DFT results

LaNa2SbSe4 (space group P2/m) by WC -> hole mass (harmonic mean over directions) 0.389 m_e
SiTi2 (space group I4/mcm), lattice parameters set to Ti2Ge values by HSE06 -> bulk modulus 130 GPa
CGe3Si4 (space group P3m1) by r2SCAN+rVV10+SOC (remark: doubtful: it includes the strain energy of another functional's geometry) -> energy of formation 0.28 eV/atom
ludlockite As10Fe4O22Pb, ε_biax = +1% in the (001) plane, all other strains zero by r2SCAN+rVV10 (remark: not the ground state) -> largest spin moment on one atom 4.087 μB
K2BaIrO5 (space group Immm), +1% biaxial strain in the (001) plane by r²SCAN -> volume 16.1 Å³/atom
AuNb3 (space group Pm-3n) by rSCAN -> density of states within about 0.2 eV of the Fermi level 1.443 states/eV per atom
MoS3SeW, freestanding sheet, uniaxial ΔL/L0 = -2% along the in-plane direction orthogonal to a shortest lattice vector by HISS -> calculated band gap 2.33 eV
SSe9Sn3Zr2 (space group P3m1) by PET-OMat-S+D3(BJ) (machine-learned potential) (remark: without LO-TO splitting) -> top optical phonon 311 cm-1
CuGe2O5 (space group P-1) by HSE06 -> calculated band gap 3.52 eV
S2Se4TaTe2W3 (space group P3m1), P3m1-ordered, unlike-pair fraction 8% by mBEEF (remark: doubtful: it includes the strain energy of another functional's geometry) -> energy relative to the P3m1 order with 0% unlike pairs -3.102 meV/atom
SeSn2Te (space group Pmn21) by evGW0@PBEsol -> calculated band gap 0.66 eV
SiS2 (silicon disulfide) (space group C2221) by AM05 (remark: doubtful) -> hole mass (harmonic mean over directions) 1.358 m_e